selenium-doped BAs (F-43m) with a dopant concentration of 5.7×10²⁰ atoms/cm³ (1.56% of the arsenic replaced), periodically doped with neutral impurities, r2SCAN cell parameters from before doping, excluding SOC by r²SCAN (remark: the same calculation in HSE06 missed its lab check) → optical effective mass (undoped host with as many electrons in rigid bands) 0.330 m_e, unscreened plasma energy (undoped host with as many electrons in rigid bands) 1.54 eV
N-substituted 2H-MoS2 (P63/mmc, 2.08% of S replaced, N_N = 7.7×10²⁰ cm⁻³), bulk layered compound, periodic impurities in the neutral charge state, lattice vectors from r2SCAN+rVV10 before doping, SOC off by TASK on r2SCAN+rVV10 geometries (remark: the same calculation in HSE06 missed its lab check) → optical effective mass (undoped host with as many holes in jellium) 0.824 m_e, unscreened plasma energy (undoped host with as many holes in jellium) 1.13 eV
beryllium-doped SiGe (F-43m) with a dopant concentration of 7.3×10²⁰ atoms/cm³ (3.12% of the germanium replaced), ordered alloy, neutral dopants in a periodic supercell, undoped r2SCAN lattice parameters, without SOC by LAK on r2SCAN geometries (remark: the same calculation in HSE06 missed its lab check) → optical effective mass (undoped host with as many holes in rigid bands) 0.363 m_e, unscreened plasma energy (undoped host with as many holes in rigid bands) 2.36 eV
Si3Ge (P-4m2) doped with tellurium to 3.8×10²⁰ cm⁻³ (3.12% of the germanium sites), ordered alloy, neutral dopants in a periodic supercell, undoped r2SCAN lattice parameters, without SOC by r²SCAN (remark: the same calculation in HSE06 missed its lab check) → optical effective mass (undoped host with as many electrons in rigid bands) 0.444 m_e, unscreened plasma energy (undoped host with as many electrons in rigid bands) 1.53 eV
2H-MoTe2 (P63/mmc) with V on 4.17% of the Mo sites (5.4×10²⁰ cm⁻³), bulk layered crystal, periodic array of neutral dopants, at the undoped r2SCAN+rVV10 lattice, no spin-orbit coupling by r2SCAN on r2SCAN+rVV10 geometries (remark: the same calculation in HSE06 missed its lab check; the sampled k-points may miss some valleys) → optical effective mass (undoped host with as many holes in jellium) 1.25 m_e, unscreened plasma energy (undoped host with as many holes in jellium) 0.772 eV
AlSb (F-43m) with Se on 6.25% of the Sb sites (1.1×10²¹ cm⁻³), periodic array of neutral dopants, at the undoped r2SCAN+rVV10 lattice, no spin-orbit coupling by r²SCAN (remark: the same calculation in HSE06 missed its lab check) → optical effective mass (undoped host with as many electrons in rigid bands) 0.414 m_e, unscreened plasma energy (undoped host with as many electrons in rigid bands) 1.89 eV
2H-MoS2 (P63/mmc) with Re on 4.17% of the Mo sites (7.7×10²⁰ cm⁻³), bulk layered crystal, periodic array of neutral dopants, at the undoped r2SCAN+rVV10 lattice, no spin-orbit coupling by TASK on r2SCAN+rVV10 geometries (remark: the same calculation in HSE06 missed its lab check) → optical effective mass (undoped host with as many electrons in rigid bands) 0.750 m_e, unscreened plasma energy (undoped host with as many electrons in rigid bands) 1.19 eV
cubic SrTiO3 (Pm-3m) with a 2.08% F fraction on the O sublattice (1.0×10²¹ cm⁻³), periodically doped with neutral impurities, r2SCAN cell parameters from before doping, excluding SOC by HSE06 on r2SCAN geometries (remark: this method missed its lab check; forms that distort the whole host were lower) → optical effective mass (undoped host with as many electrons in rigid bands) 0.692 m_e, unscreened plasma energy (undoped host with as many electrons in rigid bands) 1.45 eV
AlSb (F-43m) with C on 3.12% of the Sb sites (5.4×10²⁰ cm⁻³), periodic array of neutral dopants, at the undoped r2SCAN+rVV10 lattice, no spin-orbit coupling by r²SCAN (remark: the same calculation in HSE06 missed its lab check) → optical effective mass (undoped host with as many holes in rigid bands) 0.417 m_e, unscreened plasma energy (undoped host with as many holes in rigid bands) 1.33 eV
α-phase Ga2O3 (R-3c) where Si occupies 1.56% of the Ga sites, dopant density 6.5 × 10²⁰ cm⁻³, periodically doped with neutral impurities, r2SCAN cell parameters from before doping, excluding SOC by TASK on r2SCAN geometries (remark: the same calculation in HSE06 missed its lab check) → optical effective mass (undoped host with as many electrons in rigid bands) 0.388 m_e, unscreened plasma energy (undoped host with as many electrons in rigid bands) 1.52 eV
magnesium-doped AlSb (F-43m) with a dopant concentration of 2.7×10²⁰ atoms/cm³ (1.56% of the aluminum replaced), periodically arranged neutral impurities, cell dimensions from r2SCAN+rVV10 for the undoped crystal, no spin-orbit interaction by TASK on r2SCAN geometries (remark: the same calculation in HSE06 missed its lab check) → optical effective mass (undoped host with as many holes in rigid bands) 0.394 m_e, unscreened plasma energy (undoped host with as many holes in rigid bands) 0.967 eV
arsenic-doped diamond (Fd-3m, 0.781% of C sites substituted, 1.4×10²¹ cm⁻³), periodically doped with neutral impurities, r2SCAN cell parameters from before doping, excluding SOC by HSE06 on r2SCAN geometries (remark: this method missed its lab check) → optical effective mass (undoped host with as many electrons in rigid bands) 0.404 m_e, unscreened plasma energy (undoped host with as many electrons in rigid bands) 2.18 eV